crystal	space group	case	functional	remark	mean atomic volume [Å^3/atom]
CeSnO4	#123	-	PBEsol+D3(BJ)	-	12
VMn2Al	#225	-	r²SCAN+rVV10	doubtful	14
Mg5Se3Te2	#44	-	PBEsol	-	29
Co3PdNi8	#12	-	EAM (force field)	-	11
Ga3AlPAs3	R3m	-	PBEsol	-	22
SrWF6	P312	-	PBEsol	-	17
AlSiP	R3m	-	MACE-MPA-0 (machine-learned potential)	-	21
Ca6Se3O2	#12	+0.5% biaxial strain in the (001) plane	PBEsol	-	22